Relaxed structures from a DFT study of these cases:
- atomic N on the Al/Ru-terminated RuAl(110) surface; 1.3 N atoms/nm²
- subsurface interstitial N under the Al/Ru-terminated RuAl(110) surface; 1.3 N atoms/nm²
- inward diffusion of N at the Al/Ru-terminated RuAl(110) surface; 1.3 N atoms/nm²
- outward diffusion of N at the Al/Ru-terminated RuAl(110) surface; 1.3 N atoms/nm²
- the transition state for diffusion of N into the Al/Ru-terminated RuAl(110) surface; 1.3 N atoms/nm²

They can include metastable forms, forms that only their symmetry keeps from distorting, and reference structures, such as a clean host or a free molecule. Many lattices were held, and may come from another functional. Learned potentials proposed many of the starting structures, and made any amorphous part.

A slab (36 Al, 1 N and 36 Ru atoms), relaxed in rev-vdW-DF2 with the first 24 atoms held:
73
Lattice="8.9748 0 0 -2.9916 8.4615 0 0 0 24.1" pbc="T T F"
Ru 4.487 0 5.5
Al 1.994 0.705 5.5
Ru -0.499 1.41 5.5
Al 5.983 2.115 5.5
Ru 3.49 2.821 5.5
Al 0.997 3.526 5.5
Ru -1.496 4.231 5.5
Al 4.986 4.936 5.5
Ru 2.493 5.641 5.5
Al 0 6.346 5.5
Ru -2.493 7.051 5.5
Al 3.989 7.756 5.5
Al 0 0 7.615
Ru 6.482 0.705 7.615
Al 3.989 1.41 7.615
Ru 1.496 2.115 7.615
Al -0.997 2.821 7.615
Ru 5.485 3.526 7.615
Al 2.992 4.231 7.615
Ru 0.499 4.936 7.615
Al -1.994 5.641 7.615
Ru 4.487 6.346 7.615
Al 1.994 7.051 7.615
Ru -0.499 7.756 7.615
Al 1.994 0.71 9.704
Ru -0.5 1.411 9.723
Al 5.981 2.118 9.712
Ru 3.49 2.826 9.722
Al 0.997 3.526 9.714
Ru -1.496 4.23 9.723
Al 4.989 4.933 9.713
Ru 2.495 5.639 9.723
Al 0 6.342 9.705
Ru 6.48 7.051 9.727
Al 3.989 7.757 9.714
Ru 1.497 8.46 9.725
Al 8.968 -0.001 11.843
Ru 6.48 0.713 11.826
Al 3.984 1.422 11.841
Ru 1.495 2.112 11.827
Al -0.994 2.828 11.844
Ru 5.483 3.524 11.836
Ru 0.501 4.941 11.828
Al 6.978 5.634 11.848
Ru 4.486 6.338 11.827
Al 2.001 7.046 11.839
Ru -0.5 7.756 11.807
Al 2.992 4.227 11.857
Ru 4.498 0.004 13.921
Al 2.014 0.676 13.904
Al 5.976 2.119 13.935
Al 1.003 3.528 13.909
Al 4.998 4.936 13.941
Al -0.008 6.383 13.904
Ru 6.479 7.052 13.941
Al 3.994 7.757 13.908
Ru -0.474 1.42 13.955
Ru 3.473 2.818 13.98
Ru -1.466 4.24 13.968
Ru 2.479 5.636 13.971
Ru 6.489 0.66 16.021
Al 7.889 2.761 16.03
Ru 5.502 3.523 16.041
Ru 4.509 6.41 16.025
Al 1.978 7.067 16.038
Ru -0.497 7.761 16.037
Al 0.023 0.02 16.08
Al 4.023 1.386 16.054
Ru 1.488 2.167 16.091
Al 3.132 4.308 16.101
Ru 0.495 4.891 16.09
Al 6.969 5.65 16.095
N 1.501 3.714 17.129

A slab (36 Al, 1 N and 36 Ru atoms), relaxed in rev-vdW-DF2 with the first 24 atoms held:
73
Lattice="8.9748 0 0 -2.9916 8.4615 0 0 0 24.1" pbc="T T F"
Ru 4.487 0 5.5
Al 1.994 0.705 5.5
Ru -0.499 1.41 5.5
Al 5.983 2.115 5.5
Ru 3.49 2.821 5.5
Al 0.997 3.526 5.5
Ru -1.496 4.231 5.5
Al 4.986 4.936 5.5
Ru 2.493 5.641 5.5
Al 0 6.346 5.5
Ru -2.493 7.051 5.5
Al 3.989 7.756 5.5
Al 0 0 7.615
Ru 6.482 0.705 7.615
Al 3.989 1.41 7.615
Ru 1.496 2.115 7.615
Al -0.997 2.821 7.615
Ru 5.485 3.526 7.615
Al 2.992 4.231 7.615
Ru 0.499 4.936 7.615
Al -1.994 5.641 7.615
Ru 4.487 6.346 7.615
Al 1.994 7.051 7.615
Ru -0.499 7.756 7.615
Al 1.994 0.703 9.718
Ru 8.474 1.411 9.721
Al 5.981 2.109 9.707
Ru 3.49 2.822 9.72
Al 0.997 3.525 9.685
Ru 7.478 4.229 9.72
Al 4.987 4.942 9.707
Ru 2.495 5.64 9.721
Al 0 6.348 9.718
Ru -2.482 7.055 9.741
Al 3.989 7.756 9.71
Ru 1.484 8.457 9.741
Al 8.958 0.028 11.843
Ru 6.46 0.699 11.834
Al 3.978 1.436 11.845
Ru 1.486 2.143 11.803
Al 7.963 2.811 11.839
Ru 5.484 3.525 11.82
Al 3.006 4.24 11.839
Ru 0.508 4.908 11.803
Al -1.984 5.614 11.845
Ru 4.509 6.351 11.834
Al 2.012 7.023 11.843
Ru -0.499 7.756 11.86
Al 5.951 2.116 13.929
Al 5.018 4.934 13.93
Al 3.988 7.756 13.921
Al 1.874 1.032 13.965
Ru 8.421 1.418 13.96
Ru 3.515 2.862 13.961
Al 0.997 3.525 13.966
Ru 7.454 4.189 13.961
Ru 2.548 5.632 13.96
Al 0.12 6.018 13.965
Ru 6.479 7.053 13.969
N -0.499 7.756 13.977
Ru 1.498 8.458 13.968
Ru 6.441 0.689 16.01
Ru 4.527 6.361 16.01
Ru -0.499 7.756 15.99
Al -0.013 0.048 16.107
Al 3.961 1.444 16.109
Ru 1.482 2.158 16.128
Al 7.956 2.802 16.104
Ru 5.485 3.524 16.051
Al 3.014 4.248 16.105
Ru 0.511 4.893 16.128
Al -1.968 5.606 16.11
Al 2.006 7.003 16.107

A slab (36 Al, 1 N and 36 Ru atoms), relaxed in rev-vdW-DF2 with the first 24 atoms held:
73
Lattice="8.9748 0 0 -2.9916 8.4615 0 0 0 24.1" pbc="T T F"
Ru 4.487 0 5.5
Al 1.994 0.705 5.5
Ru -0.499 1.41 5.5
Al 5.983 2.115 5.5
Ru 3.49 2.821 5.5
Al 0.997 3.526 5.5
Ru -1.496 4.231 5.5
Al 4.986 4.936 5.5
Ru 2.493 5.641 5.5
Al 0 6.346 5.5
Ru -2.493 7.051 5.5
Al 3.989 7.756 5.5
Al 0 0 7.615
Ru 6.482 0.705 7.615
Al 3.989 1.41 7.615
Ru 1.496 2.115 7.615
Al -0.997 2.821 7.615
Ru 5.485 3.526 7.615
Al 2.992 4.231 7.615
Ru 0.499 4.936 7.615
Al -1.994 5.641 7.615
Ru 4.487 6.346 7.615
Al 1.994 7.051 7.615
Ru -0.499 7.756 7.615
Ru 4.478 0.026 9.695
Al 1.98 0.695 9.706
Ru -0.499 1.41 9.725
Al 5.997 2.126 9.706
Ru 3.499 2.794 9.695
Al 1.004 3.502 9.717
Ru -1.475 4.236 9.738
Al 5.004 4.912 9.713
Ru 2.493 5.641 9.732
Al -0.019 6.37 9.713
Ru 6.461 7.046 9.739
Al 3.981 7.779 9.717
Ru 6.501 0.754 11.848
Ru 1.476 2.067 11.848
Ru 5.534 3.51 11.848
Al -1.995 5.641 11.847
Ru -0.548 7.772 11.848
Al 3.989 1.41 11.867
Al -0.962 2.829 11.851
Al 3.104 3.916 11.86
Ru 0.506 4.945 11.86
N 2.493 5.641 11.863
Ru 4.479 6.337 11.86
Al 1.882 7.366 11.861
Al 5.948 8.453 11.851
Ru -1.458 4.243 13.945
Ru 6.444 7.04 13.945
Ru 4.477 0.031 14.023
Al 1.977 0.689 13.981
Ru -0.499 1.41 13.963
Al 6.001 2.132 13.981
Ru 3.5 2.79 14.022
Al 1.013 3.486 13.964
Al 5.012 4.89 13.965
Ru 2.493 5.641 13.973
Al -0.027 6.393 13.965
Al 3.973 7.797 13.964
Ru 0.528 4.951 16.029
Ru 4.457 6.332 16.03
Ru 6.484 0.712 16.079
Ru 1.493 2.109 16.079
Al -0.991 2.829 16.069
Ru 5.492 3.528 16.084
Al 2.995 4.214 16.108
Al -1.995 5.642 16.058
Al 1.99 7.07 16.108
Ru -0.506 7.755 16.084
Al 5.976 8.454 16.07
Al 3.988 1.411 16.161

A slab (36 Al, 1 N and 36 Ru atoms), relaxed in rev-vdW-DF2 with the first 24 atoms held:
73
Lattice="8.9748 0 0 -2.9916 8.4615 0 0 0 24.1" pbc="T T F"
Ru 4.487 0 5.5
Al 1.994 0.705 5.5
Ru -0.499 1.41 5.5
Al 5.983 2.115 5.5
Ru 3.49 2.821 5.5
Al 0.997 3.526 5.5
Ru -1.496 4.231 5.5
Al 4.986 4.936 5.5
Ru 2.493 5.641 5.5
Al 0 6.346 5.5
Ru -2.493 7.051 5.5
Al 3.989 7.756 5.5
Al 0 0 7.615
Ru 6.482 0.705 7.615
Al 3.989 1.41 7.615
Ru 1.496 2.115 7.615
Al -0.997 2.821 7.615
Ru 5.485 3.526 7.615
Al 2.992 4.231 7.615
Ru 0.499 4.936 7.615
Al -1.994 5.641 7.615
Ru 4.487 6.346 7.615
Al 1.994 7.051 7.615
Ru -0.499 7.756 7.615
Al 1.996 0.705 9.709
Ru -0.499 1.41 9.726
Al 5.981 2.115 9.708
Ru 3.487 2.825 9.718
Al 0.996 3.532 9.713
Ru -1.495 4.231 9.723
Al 4.984 4.941 9.712
Ru 2.493 5.641 9.726
Al 0.002 6.341 9.712
Ru -2.493 7.051 9.723
Al 3.99 7.751 9.713
Ru 1.499 8.458 9.718
Ru 6.484 0.703 11.821
Al 3.989 1.411 11.82
Ru 1.494 2.118 11.821
Al -0.995 2.825 11.844
Ru 5.481 3.529 11.816
Ru 0.512 4.942 11.847
Al -1.994 5.641 11.84
Ru 4.475 6.34 11.847
Ru -0.494 7.753 11.817
Al 5.982 8.457 11.844
Al 2.986 4.238 11.85
Al 2 7.044 11.85
Ru 4.488 0.006 13.923
Al 1.993 0.697 13.895
Al 5.985 2.124 13.894
Ru 3.49 2.815 13.923
Al 1.004 3.51 13.942
Al 4.998 4.914 13.926
Al -0.011 6.369 13.927
Al 3.982 7.773 13.942
Ru -0.498 1.41 13.95
Ru -1.487 4.238 13.951
Ru 2.493 5.641 14.025
Ru 6.473 7.044 13.951
Ru 6.502 0.827 16.021
Al 3.989 1.41 16.034
Ru 1.476 1.993 16.021
Ru 5.549 3.48 16.024
Ru 0.547 5.008 16.01
Ru 4.44 6.274 16.01
Ru -0.562 7.801 16.025
Al -0.904 2.893 16.069
Al -1.994 5.641 16.06
Al 5.891 8.39 16.07
Al 3.081 3.893 16.167
Al 1.905 7.388 16.167
N 2.494 5.641 16.284

A slab (36 Al, 1 N and 36 Ru atoms), relaxed in rev-vdW-DF2 with the first 24 atoms held:
73
Lattice="8.9748 0 0 -2.9916 8.4615 0 0 0 24.1" pbc="T T F"
Ru 4.487 0 5.5
Al 1.994 0.705 5.5
Ru -0.499 1.41 5.5
Al 5.983 2.115 5.5
Ru 3.49 2.821 5.5
Al 0.997 3.526 5.5
Ru -1.496 4.231 5.5
Al 4.986 4.936 5.5
Ru 2.493 5.641 5.5
Al 0 6.346 5.5
Ru -2.493 7.051 5.5
Al 3.989 7.756 5.5
Al 0 0 7.615
Ru 6.482 0.705 7.615
Al 3.989 1.41 7.615
Ru 1.496 2.115 7.615
Al -0.997 2.821 7.615
Ru 5.485 3.526 7.615
Al 2.992 4.231 7.615
Ru 0.499 4.936 7.615
Al -1.994 5.641 7.615
Ru 4.487 6.346 7.615
Al 1.994 7.051 7.615
Ru -0.499 7.756 7.615
Al 1.97 0.704 9.699
Ru 8.461 1.41 9.75
Al 5.972 2.112 9.7
Ru 3.483 2.845 9.697
Al 0.986 3.528 9.711
Ru 7.466 4.225 9.746
Al 4.988 4.943 9.723
Ru 2.496 5.642 9.722
Al -0.005 6.333 9.709
Ru -2.489 7.05 9.733
Al 3.997 7.753 9.724
Ru 1.505 8.437 9.695
Al 3.809 1.345 11.632
Ru 1.482 2.138 11.844
Al 2.992 4.244 11.838
Ru 0.516 4.948 11.845
Al 2.005 7.047 11.837
Ru -0.501 7.727 11.836
Al 0.018 0.004 11.864
Ru 6.507 0.715 11.862
Al -0.967 2.848 11.886
Ru 5.502 3.534 11.861
Al -1.984 5.636 11.866
Ru 4.504 6.354 11.867
N 5.035 1.783 12.946
Al 2.03 0.701 13.925
Ru 4.538 0.018 13.978
Ru -0.412 1.426 13.988
Ru 3.532 2.839 13.976
Al 1.048 3.56 13.959
Ru -1.418 4.284 13.999
Al 5.051 4.956 14.001
Ru 2.551 5.666 13.961
Al 0.059 6.375 13.958
Ru -2.449 7.064 13.975
Al 4.056 7.787 14.004
Al 6.24 2.211 14.272
Ru 1.623 2.139 16.035
Ru -0.376 7.826 16.043
Al 0.108 0.027 16.099
Al 3.06 4.277 16.095
Ru 0.568 4.965 16.074
Al -1.887 5.714 16.115
Ru 4.575 6.376 16.077
Al 2.08 7.061 16.103
Ru 6.588 0.684 16.172
Al 4.126 1.469 16.171
Al -0.883 2.846 16.17
Ru 5.559 3.624 16.166

A slab (36 Al, 1 N and 36 Ru atoms), relaxed in rev-vdW-DF2 with the first 24 atoms held:
73
Lattice="8.9748 0 0 -2.9916 8.4615 0 0 0 24.1" pbc="T T F"
Ru 4.487 0 5.5
Al 1.994 0.705 5.5
Ru -0.499 1.41 5.5
Al 5.983 2.115 5.5
Ru 3.49 2.821 5.5
Al 0.997 3.526 5.5
Ru -1.496 4.231 5.5
Al 4.986 4.936 5.5
Ru 2.493 5.641 5.5
Al 0 6.346 5.5
Ru -2.493 7.051 5.5
Al 3.989 7.756 5.5
Al 0 0 7.615
Ru 6.482 0.705 7.615
Al 3.989 1.41 7.615
Ru 1.496 2.115 7.615
Al -0.997 2.821 7.615
Ru 5.485 3.526 7.615
Al 2.992 4.231 7.615
Ru 0.499 4.936 7.615
Al -1.994 5.641 7.615
Ru 4.487 6.346 7.615
Al 1.994 7.051 7.615
Ru -0.499 7.756 7.615
Al 4.953 5.027 9.614
Al 2.009 0.697 9.723
Ru 8.481 1.391 9.739
Al 5.999 2.07 9.683
Ru 3.519 2.83 9.735
Al 1.008 3.506 9.716
Ru 7.451 4.22 9.733
Ru 2.475 5.648 9.734
Al -0.01 6.327 9.72
Ru -2.485 7.068 9.734
Al 3.985 7.77 9.748
Ru 1.508 8.441 9.735
Ru 5.46 3.6 11.673
Al 3.931 1.292 11.814
Al -0.872 2.779 11.814
Al 2.967 4.213 11.847
Ru 4.489 6.343 11.849
Ru 1.543 2.067 11.865
Ru 0.503 4.894 11.852
Al -1.976 5.634 11.856
Al 2.017 7.034 11.876
Ru -0.491 7.686 11.872
Al 5.982 8.434 11.875
Ru 6.441 0.821 12.026
N 5.806 2.567 13.137
Ru 3.771 2.711 13.939
Al 1.03 3.443 13.948
Ru 7.33 3.963 13.949
Al 2.07 0.648 13.967
Ru -0.4 1.303 14.031
Al 4.977 4.968 13.992
Ru 2.515 5.546 13.968
Al -0.013 6.19 13.972
Ru -2.461 6.975 13.979
Ru 1.494 8.301 14.047
Al 4.027 7.645 14.054
Al 6.145 1.652 14.649
Ru 1.591 2.022 16.036
Al 3.012 4.112 16.05
Ru 0.483 4.76 16.035
Al -1.919 5.542 16.067
Ru 4.551 6.211 16.117
Ru -0.427 7.649 16.068
Al -2.872 8.342 16.142
Ru 5.508 3.497 16.203
Al 1.997 6.827 16.15
Al 4.048 1.299 16.251
Al 8.027 2.653 16.253
Ru 6.592 0.333 16.48

A slab (36 Al, 1 N and 36 Ru atoms), relaxed in rev-vdW-DF2 with the first 24 atoms held:
73
Lattice="8.9748 0 0 -2.9916 8.4615 0 0 0 24.1" pbc="T T F"
Ru 4.487 0 5.5
Al 1.994 0.705 5.5
Ru -0.499 1.41 5.5
Al 5.983 2.115 5.5
Ru 3.49 2.821 5.5
Al 0.997 3.526 5.5
Ru -1.496 4.231 5.5
Al 4.986 4.936 5.5
Ru 2.493 5.641 5.5
Al 0 6.346 5.5
Ru -2.493 7.051 5.5
Al 3.989 7.756 5.5
Al 0 0 7.615
Ru 6.482 0.705 7.615
Al 3.989 1.41 7.615
Ru 1.496 2.115 7.615
Al -0.997 2.821 7.615
Ru 5.485 3.526 7.615
Al 2.992 4.231 7.615
Ru 0.499 4.936 7.615
Al -1.994 5.641 7.615
Ru 4.487 6.346 7.615
Al 1.994 7.051 7.615
Ru -0.499 7.756 7.615
Al 1.99 0.707 9.72
Ru -0.496 1.411 9.723
Al 5.983 2.108 9.7
Ru 3.488 2.818 9.722
Al 0.996 3.526 9.716
Ru -1.495 4.228 9.722
Al 4.986 4.935 9.708
Ru 2.491 5.641 9.723
Al -0.002 6.339 9.721
Ru -2.494 7.052 9.721
Al 3.984 7.762 9.7
Ru 1.488 8.457 9.726
Al 0.006 0.011 11.834
Ru 6.481 0.703 11.823
Al 3.984 1.41 11.845
Al -0.991 2.82 11.841
Ru 5.489 3.508 11.808
Al 3.002 4.233 11.83
Al -1.973 5.641 11.826
Ru 4.482 6.365 11.809
Al 1.991 7.046 11.846
Ru -0.5 7.758 11.836
Ru 1.503 2.13 11.855
Ru 0.516 4.926 11.857
Al 5.128 4.991 13.775
Al 1.995 0.725 13.943
Ru 8.462 1.402 13.947
Al 5.984 2.106 13.911
Al 0.004 6.338 13.935
Ru -2.482 7.076 13.949
Al 3.98 7.758 13.921
Ru 1.483 8.457 13.938
Ru 3.482 2.841 13.987
Al 0.977 3.504 14.009
Ru -1.485 4.218 13.96
Ru 2.494 5.612 13.988
N 3.915 4.544 15.181
Ru 6.449 0.714 16.025
Ru 5.463 3.438 16.034
Ru 4.404 6.37 16.044
Ru -0.563 7.731 16.02
Al 3.931 1.347 16.104
Ru 1.446 2.021 16.086
Al -0.996 2.815 16.105
Ru 0.405 4.981 16.07
Al 6.905 5.629 16.088
Al 1.921 7.079 16.104
Al 5.916 8.432 16.091
Al 2.681 4.117 16.547
